DFT results

Q: What does r2SCAN+rVV10 give for orthorhombic Hg(IO3)2 in Pca21?
A: The bulk modulus K is 47 GPa.

Q: What does r2SCAN give for rhombohedral ordered Co2Sn3Te1.5S1.5 in R3?
A: The max. principal κL (300 K, BTE, r2SCAN) is 2.87 W m⁻¹ K⁻¹.

Q: What does r2SCAN+U give for tetragonal Mn3Au4O8 in P41212?
A: The bulk modulus K is 115 GPa.

Task: estimate the HSE06 result for monoclinic Fe2VSe3 in P21/m.
Answer: calculated smallest valence-to-conduction band separation at the same k-point 0.63 eV

Task: estimate the r2SCAN result for cubic Li4MgZn12Ga12 in I-43m.
Answer: density 6.13 g/cc, E_hull (compound itself excluded from the hull) 70 meV atom⁻¹, cohesive energy (E_coh) 2.15 eV/atom and N(EF) 0.24 per eV per atom

Task: estimate the r2SCAN result for K2SnSi3O9·H2O in P21/c.
Answer: bulk modulus K 50 GPa

Q: What does a calculation of effective masses (r2SCAN on HSE06's structure, without spin-orbit coupling) give for orthorhombic Mg2InPN4 in Pmn21?
A: The energy separation between the CBM and the opposite-spin conduction band edge is 0.00 eV, the energy of the next band above the CBM at the same k-point, relative to the CBM is 1.52 eV, the smallest separation ΔE_min to the next band for near-edge hole states is 0.41 eV, the smallest principal effective mass of holes is 0.84 mₑ, the largest principal effective mass of holes is 8.17 mₑ and the depth of the highest opposite-spin valence state below the valence band maximum is 0.00 eV.

Q: What does r2SCAN+U give for monoclinic Ca2VO4(O2) in P21/c?
A: The formation energy from the elements is -2.6 eV/atom.

Q: What does r2SCAN give for UNi3 in P63/mmc?
A: The bulk modulus K is 165 GPa.

Q: What does linear response in r2SCAN give for orthorhombic TmTa4B10 in Cmmm?
A: The dimensionless e-ph coupling constant is 0.54.

Task: estimate the strained cells' stresses (r2SCAN+rVV10) result for trigonal Cs2NaSn3Sb3 in P3m1 (temperature: 600, bands: hse06, carriers: electrons, doping: 19).
Answer: longitudinal modulus M passed to AMSET 46 GPa

Q: What does r2SCAN give for rhombohedral Ba3LaInP4 in R3m?
A: The magnetic moment is 0.0 μB per atom.

Task: estimate the r2SCAN result for hexagonal La2Ti4O11 in P63.
Answer: magnetic moment 0.0 μB per atom

Q: What does r2SCAN give for the (100) surface of BaAgCuSiTe4 in I-4?
A: The specific surface energy is 0.2 J m-2.

Q: What does r2SCAN give for the rhombohedral Ti3Mo4C7 (10-14) surface in R3m?
A: The specific surface energy is 3.1 J m-2.

Q: What does r2SCAN give for orthorhombic Be2PN3 in Cmc21?
A: The bulk modulus K is 231 GPa.

Q: What does r2SCAN give for tetragonal Ba5SnBr4 in I4/m?
A: The rms Fermi velocity is 5.25 10⁵ m/s, the a-axis plasma frequency is 2.69 eV, the intraband plasma frequency for b-axis polarisation is 2.69 eV and the c-axis plasma frequency is 3.20 eV.

Q: What does r2SCAN give for ZnCo3S4 in P3m1?
A: The magnetic moment is 0.0 μB per atom.

Task: estimate the r2SCAN result for triclinic Gd2Ge2O7 in P1 (remark: the magnetic order is undecided).
Answer: magnetic moment 0.0 μB per atom

Q: What does HSE06 give for NbVTe2Cl6O2F8 in Cm?
A: The calculated E_gap is 4.0 eV.

Task: estimate the Boltzmann equation in r2SCAN+U result for TiTaO4 in I41md (remark: without scattering by spins).
Answer: lattice thermal conductivity anisotropy κ_max/κ_min at 300 K (r2SCAN+U, BTE) 1.12, smallest principal value of the lattice thermal conductivity tensor at 300 K from the Boltzmann transport equation with r²SCAN+U 9.00 W m⁻¹ K⁻¹ and κl,avg (300 K, phonon BTE, r2SCAN+U) 9.74 W m⁻¹ K⁻¹

Task: estimate the r2SCAN result for tetragonal Y2NF3 in P-4m2.
Answer: bulk modulus K 126 GPa

Q: What does HSE06 give for monoclinic Cu2HgSiTe3S in Cm?
A: The calculated smallest valence-to-conduction band separation at the same k-point is 0.91 eV.

Q: What does r2SCAN+rVV10 give for tetragonal ordered Hg0.5Cd0.25Zn0.25Te in I-42m (temperature: 300)?
A: The κL,c(300 K) from DFT (r2SCAN) + phonon BTE is 0.72 W m⁻¹ K⁻¹.

Q: What does r2SCAN give for tetragonal GaTiTaO6 in P42nm?
A: The density is 6.80 g/cc, the E_hull (compound itself excluded from the hull) is 23 meV atom⁻¹ and the cohesive energy (E_coh) is 6.46 eV/atom.

Q: What does r2SCAN give for tetragonal Fe2IrAu5 in P4/mmm?
A: The shear modulus G is 42 GPa and the Young's modulus of elasticity is 117 GPa.

Task: estimate the r2SCAN result for rhombohedral LiZnGaSi3AsSe in R-3m.
Answer: formation energy from the elements -0.4 eV/atom

Q: What does r2SCAN give for trigonal Mg2TiO3 in P31m?
A: The mean atomic volume is 9 A^3/atom.

Q: What does PBEsol give for TlS in Fm-3m?
A: The density is 8.38 g/cc, the E_hull (compound itself excluded from the hull) is 10 meV atom⁻¹ and the N(EF) is 0.56 per eV per atom.
Experimentally, TlS (tetragonal, I4/mcm) has a density of 7.62 g/cm³.

Q: What does Boltzmann equation in r2SCAN give for monoclinic Ag2Zn2ThSiO4(AsO4)2 in C2/c?
A: The mean relative phonon linewidth at 300 K (r2SCAN) is 8.1 %.

Q: What does a photodiode's simulation (drift-diffusion, with HSE06's gap and AMSET on r2SCAN's bands) give for MoO3 in P21 (wavelength: 355, thickness: 2000, diameter: 50, bias: 3, gap: HSE06, bands: semilocal)?
A: The quantum efficiency at a wavelength of 355 nm is 100 %.

Q: What does r2SCAN+U give for monoclinic Pr8Ni4O17 in C2 (remark: 4f moments left out; the magnetic order is undecided)?
A: The magnetic moment is 0.2 μB per atom.